Task: estimate the r2SCAN meta-GGA result for Pd4As3Se5 (R3).
Answer: K_0 100 GPa

Task: estimate the r2SCAN meta-GGA result for Ti3Mn2Fe (P4/mmm).
Answer: K_0 67 GPa

Q: What does r2SCAN meta-GGA give for BaCaGe (P4/nmm)?
A: The K_0 is 32 GPa.

Task: estimate the r2SCAN meta-GGA result for La3Ru3Zn8 (Immm).
Answer: K_0 73 GPa

Q: What does r2SCAN meta-GGA give for CaCuAgIn (F-43m)?
A: The K_0 is 65 GPa.

Q: What does r2SCAN+rVV10 give for Y4Sb2PS (P2/m)?
A: The K_0 is 79 GPa.

Task: estimate the r2SCAN meta-GGA result for SrRhSbO6 (P312).
Answer: K_0 101 GPa

Q: What does r2SCAN meta-GGA give for Rh2VIn (P4/mmm)?
A: The K_0 is 194 GPa.

Q: What does r2SCAN meta-GGA give for ScNi4Si (Cmmm)?
A: The K_0 is 184 GPa.

Q: What does r2SCAN+rVV10 give for gold(I) bromide (P4_2/ncm)?
A: The K_0 is 21 GPa.

Task: estimate the r2SCAN meta-GGA result for Y4Mg3Mn2 (P2/m).
Answer: K_0 43 GPa

Q: What does r2SCAN meta-GGA give for ZrRuAl2 (P4/mmm)?
A: The K_0 is 147 GPa.